| formula | space group | system | theory | result |
|---|---|---|---|---|
| AuSc₃O₆ | No. 2 | (1 0 0) facet, 9.6 Å thick layer | N12-SX | electron affinity 2.6 eV |
| AgCs₅O₂Te | No. 123 | neutral Te_Ag defect, 36-atom supercell | DFT-r2SCAN | net spin moment of the cell 1 μB; largest spin moment on one atom 0.251 μB |